{"formula": "RbTl2AlF6", "sg": "R-3m", "xc": "r2SCAN shifted to the HSE06 gap", "direct absorption edge (α = 1 μm⁻¹) [eV]": 5.80, "calculated absorption onset relative to the band gap [eV]": 0.00, "direct absorption edge (α = 10 μm⁻¹) [eV]": 5.94, "direct contribution to the absorption coefficient at 589 nm [per μm]": 0.00, "ideal solar cell efficiency for a 0.5 μm thick absorber with direct absorption only [%]": 0.0}